Computed values

AsGa4P2Sb (space group R3m, no. 160), (11-20) facet, t_film = 4.0 Å | DFT-PBEsol | mean nearest-neighbour distance 2.362 angstrom | film thickness (nucleus to nucleus) 3.054 angstrom | min. internuclear distance 2.285 angstrom
Bi2Sb2S3Te3, Ti substituting for Sb (6-fold site) in a sheet, 1 in 4 | DFT-PBE | max. atomic spin moment ms 0.620 μB